Q: What does PBEsol on rescaled r2SCAN geometries give for the substitutional W-Cl pair (both on Cu sites) in cubic Cu [Fm-3m] (cell with 108 lattice sites, actual separation 4.55 Å, nominal site separation 4.37 Å, 2 mutual host neighbours) (remark: the same calculation in r2SCAN missed its lab check on indium's pairs in Cu and Ag)?
A: The binding energy Eb (positive values indicate an attractive interaction) is 0.101 eV.